First-principles data

DFT-r2SCAN predicts that a neutral V_O center in InAlO₃ (space group P6₃/mmc, No. 194) has a change in net magnetic moment per vacancy of 0.00 μB. DFT-r2SCAN gives Sc₂InC MAX phase a K0 of 90 GPa. band alignment in G0W0 (on r²SCAN's bands) gives the (110) surface of Cs2HgGeTe4 (space group I-42m) (remark: about 2.0 eV more on a face of like energy) a G₀W₀ ionisation potential (IP) of 3.95 eV and an EA (G0W0, most stable surface) of 2.48 eV. DFT-r2SCAN gives Y₇ScO₁₂ (space group C2/c, No. 15) a density of 4.91 g/cc, a decomposition energy (negative if stable) of 14 meV/atom and a cohesive energy (E_coh) of 7.21 eV per atom. DFT-HSE06 gives Ca4ZrN4 (space group P-1) a computed band gap Eg of 2.17 eV. r²SCAN0 gives Ca₈Pt₇VF₄₈ (space group R-3, No. 148) (remark: the magnetic order is undecided) a magnetic moment of 0.02 μB per atom. DFT-r2SCAN gives the (104) Ti₄WIr₃ surface (space group I4/mmm, No. 139) a workfunction of 3.90 eV. DFT-r2SCAN predicts that anti-Th3P4-type Y₄Sb₃ (NSP calculation) has a formation energy of -1.18 eV per atom. DFT-r2SCAN predicts that KBaNi₄P₄ (space group Cmmm, No. 65) has a K0 of 67 GPa. HSEsol gives Mg15HgSn16As16P16 (space group C2) a formation energy of -0.35 eV per atom. r²SCAN (on a learned potential's structures, which DFT didn't relax again where its forces were small, with any size correction from that potential's own relaxations) predicts that FePO₄-II (ion: H, by: interstitial, directions: 1) has a migration energy Em of H_i along the easiest route of 0.146 eV. DD-r²SCANH with spin-orbit coupling predicts that GeSeS (space group P2₁/c, No. 14) has a DD-r²SCANH Eg(min. direct) − Eg(fundamental) of 0.36 eV. DFT-r2SCAN predicts that Mo2NiB2 (space group Immm) has a G-modulus of 196 GPa and a Young's modulus of elasticity of 486 GPa. DFT-r2SCAN gives Zr₂TaGe₂ (space group P4/mbm, No. 127) a formation energy of -0.79 eV per atom. r²SCAN+rVV10 predicts that Cu₂ZnSnTe₂Se₂ (space group C2, No. 5) has a formation energy of -0.34 eV per atom. DFT-r2SCAN predicts that a single copper impurity atom in HfZr₃N₄ (space group R-3m, No. 166) has a solution energy of Cu of 0.90 eV, an enthalpy of solution of Cu at saturation of 0.90 eV, a Cu-induced volume change per dopant atom of -0.6 Å^3 and a solution enthalpy difference (at saturation minus from the element) of 0.00 eV. DFT-r2SCAN gives the (110) surface of CsAu3Si2 (space group Pmmn) a workfunction of 3.01 eV. r²SCAN+rVV10, with faces that a learned potential relaxed and DFT didn't predicts that MgInF₅ (space group C2/c, No. 15) has a formation energy of a 5 nm nanoparticle from MLIP-relaxed slabs (no DFT relaxation) of -3.191 eV per atom. r²SCAN+rVV10 gives Cs₃Mn₂Br₇ (space group I4/mmm, No. 139) a magnetic moment of 0.00 μB per atom. r²SCAN+rVV10 predicts that the (110) Rb₃Bi₂I₆Br₃ surface (space group P2₁/c, No. 14) has a γ_surf of 0.18 J m-2. DFT-r2SCAN gives NpRu₆Ga₅ (space group Cmmm, No. 65) a formation energy of -0.39 eV per atom. r²SCAN+rVV10 gives DyGa (space group Cmcm, No. 63) a density of 8.27 g/cc, a decomposition energy (negative if stable) of -38 meV/atom and a density of states at the Fermi energy of 0.55 per eV per atom. DFT-r2SCAN predicts that TiTa₃C₄ (space group Pm-3m, No. 221) has a magnetic moment of 0.00 μB per atom. HSE06, of the electrons alone, at long wavelengths gives Ca₂BiVO₆ (space group Cmc2₁, No. 36) a real part of the refractive index of 1.892 and an optical anisotropy Δn of 0.147. DFT-r2SCAN gives Cs2LiTbCl6 (space group Fm-3m) a K0 of 23 GPa. DFT-r2SCAN gives SrCu₄Au₈ (space group I4/mmm, No. 139) a magnetic moment of 0.00 μB per atom. DFT-r2SCAN predicts that the (01-15) Ti₄VAl₂CN₂ surface (space group R3m, No. 160) has a γ_surf of 2.10 J m-2. DFT-r2SCAN gives NdPt₃Ga₂ (space group P6/mmm, No. 191) a G-modulus of 78 GPa and a Young's modulus of elasticity of 203 GPa. DFT-r2SCAN gives Ti₂CN (space group P4/mmm, No. 123) a K0 of 282 GPa. DFT-r2SCAN predicts that Ba₁₅VGe₁₆Si₁₆ (space group P1, No. 1) (remark: the magnetic order is undecided) has a maximum on-site magnetic moment of 2.63 μB, a magnetization of 0.03 T and a lowest energy among non-FM spin configurations, referenced to FM of -1 meV per magnetic atom. r²SCAN+rVV10 gives the (10-10) surface of B82-Zr2Al (space group P63/mmc) a γ_surf of 2.15 J m-2. the study of doping limits (r²SCAN+rVV10, against HSE06's band edges) predicts that TiSnO4 (space group Cmmm) has an n-type doping limit (E_CBM − EF) of -0.36 eV and a p-type Fermi level limit above Ev of 1.09 eV.